{"compound": "orthorhombic Cu2SnTe3 (copper tin telluride)", "space_group": "Imm2", "system": "(010)-oriented surface", "method": "r2SCAN+rVV10", "E_vac − EF [eV]": 4.55}
{"compound": "tetragonal AgCu7P8N16(100) slab", "space_group": "I-4", "method": "DFT-PBEsol", "E_vac − EF [eV]": 5.44}
{"compound": "orthorhombic TiNi2Cu intermetallic", "space_group": "Pmmn", "system": "(121)-oriented surface, no spin", "method": "r2SCAN+rVV10", "E_vac − EF [eV]": 4.58}
{"compound": "monoclinic Dy2RuGe2 (dysprosium ruthenium germanide)", "space_group": "C2/m", "system": "(20-1)-oriented surface", "method": "DFT (r2SCAN)", "E_vac − EF [eV]": 2.90}
{"compound": "rhombohedral La3Au4 intermetallic", "space_group": "R-3", "system": "(14-50)-oriented surface", "method": "DFT (r2SCAN)", "E_vac − EF [eV]": 3.04}
{"compound": "tetragonal ScMgAl2 intermetallic", "space_group": "P4/mmm", "system": "(211)-oriented surface", "method": "DFT (r2SCAN)", "E_vac − EF [eV]": 3.77}
{"compound": "triclinic Pd13Si2 (palladium silicide)", "space_group": "P-1", "system": "(131)-oriented surface", "method": "DFT (r2SCAN)", "E_vac − EF [eV]": 4.95}
{"compound": "orthorhombic VMnB3 (vanadium manganese boride)", "space_group": "Cmcm", "system": "(131)-oriented surface", "method": "DFT (r2SCAN)", "E_vac − EF [eV]": 4.71}
{"compound": "tetragonal LaCuSbO(114) slab", "space_group": "P4/nmm", "method": "DFT (r2SCAN)", "E_vac − EF [eV]": 3.66}
{"compound": "tetragonal Th3Ga2 intermetallic", "space_group": "P4/mbm", "system": "(100)-oriented surface", "method": "DFT (r2SCAN)", "E_vac − EF [eV]": 3.43}
{"compound": "monoclinic Ni7Ir3 intermetallic", "space_group": "C2/m", "system": "(11-2)-oriented surface", "method": "DFT (r2SCAN)", "E_vac − EF [eV]": 5.15}
{"compound": "orthorhombic Ni3B (trinickel boride)", "space_group": "Pnma", "system": "(111)-oriented surface, no spin", "method": "DFT (LDA)", "E_vac − EF [eV]": 5.11}
{"compound": "hexagonal Zr5In3Si (zirconium indium silicide)", "space_group": "P6_3/mcm", "system": "(0001)-oriented surface", "method": "r2SCAN+rVV10", "E_vac − EF [eV]": 3.73}
{"compound": "Hf2Ni7", "space_group": "C2/m", "system": "(13-1) surface, no spin", "method": "DFT (r2SCAN)", "E_vac − EF [eV]": 4.21}
{"compound": "rhombohedral YNi6Ge4 (yttrium nickel germanide)", "space_group": "R-3m", "system": "(10-14)-oriented surface", "method": "DFT (r2SCAN)", "E_vac − EF [eV]": 4.25}
{"compound": "triclinic LiNi4Cu7 intermetallic", "space_group": "P-1", "system": "(001)-oriented surface, no spin", "method": "RPBE", "E_vac − EF [eV]": 4.73}